First-principles data

Task: estimate the r2SCAN meta-GGA result for RbBa₂O₅P (space group I4/mcm, #140).
Answer: bulk elastic modulus 65 GPa

Q: What does r2SCAN meta-GGA give for Nb₅Ge₃B (space group Pnma, #62)?
A: The bulk elastic modulus is 170 GPa.